With HSE06 hybrid DFT, we obtain for interstitial As in ZrSiO4 (I41/amd) a shortest As–O bond length, q = +5 of 1.64 angstrom, a shortest As–O bond length, q = +1 of 1.95 angstrom, a shortest As–O bond length, q = -1 of 2.01 angstrom and a shortest As–Si bond length, q = -3 of 2.22 angstrom.